First-principles data

| crystal | case | method | remark | surface-normal component of the infrared intensity per cell [km/mol] |
|---|---|---|---|---|
| amorphous SiO2 with 4.1 OH per nm² | band of the O-H stretch of hydrogen-bonded OH bonded to Si (one mode per cell) at the reacting site after the step O-H* + O-HfBr3* → (O)2HfBr2* + HBr (earlier: HfBr4 binds at O-H and loses Br as HBr), 1.5 nm² cell | r2SCAN+rVV10 | not checked against measurements; one small patch, and a learned potential made the glass; the product may have lower forms | 1.0 |
| (0001) face of beta-Si3N4 carrying 6.0 NH2 sites and 6.0 NH sites per nm² | band of the antisymmetric C-H stretch of CH2 bonded to C and Ru (2 modes per cell) at the reacting site after the step Ru(dmbd)(CO)3 → Ru(dmbd)(CO)2* + CO (dmbd = 2,3-dimethylbutadiene), in-plane cell area of 1.5 nm² | rev-vdW-DF2 | not checked against measurements; the product may have lower forms | 3.9 |
| hydroxylated (-111) face of monoclinic-phase HfO2 with singly coordinated OH at 2.3 nm⁻² and bridging OH at 2.3 nm⁻² | band of the bend of OH bonded to two Hf (the higher in wavenumber of 2 such; 3 modes per cell) at the reacting site before the step O-H* + TaCl5 → O-TaCl4* + HCl, in-plane cell area of 1.3 nm² | r2SCAN+rVV10 | not checked against measurements | 3.8 |
| OH-terminated Si(111) (one OH per surface Si atom) | band of the Si-O stretch of OH bonded to Hf and Si (2 modes per cell) at the reacting site after the step O-H* + HfCl4 → O-HfCl3* + HCl, in-plane cell area of 1.2 nm² | rev-vdW-DF2 | not checked against measurements; an idealized termination; the product may have lower forms | 25 |
| Ru(0001), with a quarter layer of O in hcp hollows (2×2) | band of the symmetric C-H stretch of CH3 bonded to C (one mode per cell) at the reacting site after the step Pt(MeCp)Me3 → Pt(MeCp)Me2* + Me*, 1.0 nm² cell | r2SCAN+rVV10 | not checked against measurements; the product may have lower forms | 10 |
| amorphous InGaZnO4 with 6.9 OH/nm² | band of the O-H stretch of hydrogen-bonded OH bonded to Ga and In (the higher in wavenumber of 2 such; one mode per cell) at the reacting site after the step O-H* + O-WF5* → (O)2WF4* + HF (earlier: WF6 binds at O-H and loses F as HF), in-plane cell area of 1.2 nm² | GGA-PBEsol | not checked against measurements; one small patch, and a learned potential made the glass; the product may have lower forms | 84 |
| amorphous Al2O3 with 7.2 OH/nm² | band of the bend of OH bonded to two Al (the highest in wavenumber of 3 such; 2 modes per cell) at the reacting site before the step O-H* + HfCl4 → O-HfCl3* + HCl, in-plane cell area of 1.1 nm² | r2SCAN+rVV10 | not checked against measurements; one small patch, and a learned potential made the glass; other bonds also changed, which the equation doesn't show | 23 |
| bare Ir(111) surface | band of the symmetric Mo-O stretch of O bonded to Ir and Mo (one mode per cell) at the reacting site after the step MoO2Cl2 → MoO2Cl* + Cl*, in-plane cell area of 1.0 nm² | r2SCAN+rVV10 | not checked against measurements; the product may have lower forms | 1.0 |
| Ge(100)-(2×1), with one H on each dimer atom | band of the rock of CH3 bonded to N (the 2nd highest in wavenumber of 3 such; 3 modes per cell) at the reacting site after the step Ge-H* + Hf(NMe2)4 → Ge-Hf(NMe2)3* + HNMe2, 1.3 nm² cell | r2SCAN+rVV10 | not checked against measurements; the product may have lower forms | 5.2 |
| bare Mo(110) surface | band of the in-plane vibration of H bonded to three Mo (the lower in wavenumber of 2 such; one mode per cell) at the reacting site after the step aniline → NHPh* + H* (aniline dissociates at a bond to H), in-plane cell area of 1.1 nm² | rev-vdW-DF2 | not checked against measurements; the product may have lower forms | 2.5 |